Simulation summary

| Formula | Space group | Case | Method | Remark | Result |
|---|---|---|---|---|---|
| SiH* → H* + Si* on Si-terminated tetragonal WSi2(112) | - | - | harmonic transition-state theory on rev-vdW-DF2 | this method missed its lab check on barriers | log10(kf/s⁻¹) at 200 °C 10.1; log10(kf/s⁻¹) at 300 °C 10.7; log10(kf/s⁻¹) at 400 °C 11.0; lg(k_rev/s⁻¹) at 300 °C, site-normalised, unit coverages 6.6 |
| one Sr atom on free-standing monolayer 1H-MoS2 with a vacancy of one Mo and three of its S neighbours (cut from the upper face) | - | where it lands from below | r2SCAN+rVV10 | - | net Bader charge of Sr 1.56 e; Hirshfeld moment on Sr 0.00 Bohr magnetons; total spin moment M_tot 0 Bohr magnetons; shortest Sr-S distance 2.87 angstrom; shortest Sr-Mo distance 3.33 angstrom |
| isolated Sn⁰–Te⁰ atom pair | - | lowest state found, V(r)/(Z_1Z_2e²/4πε_0r) | scalar-relativistic r2SCAN | not checked against measurements | screening function at r = 0.8 Å 0.0159; screening function at r = 0.9 Å 0.0114; screening function at r = 1 Å 0.00804; screening function at r = 1.1 Å 0.00564; screening function at r = 1.2 Å 0.00397; screening function at r = 1.3 Å 0.00281 |
| zinc-blende SiGe | F-43m | Ga on Si's site next to P on Ge's site, an ordered alloy, in its lowest form at each charge | r²SCAN | not checked against measurements | algebraically smallest eigenvalue of Pij, the elastic dipole tensor, in the 0 charge state (positive if the crystal expands) -1.5 eV; intermediate eigenvalue of the elastic dipole tensor in charge state 0 (positive for lattice expansion) -1.5 eV; P1 in the 0 charge state (elastic dipole principal values ordered P1 ≥ P2 ≥ P3, positive for dilatation of the crystal) -1.2 eV |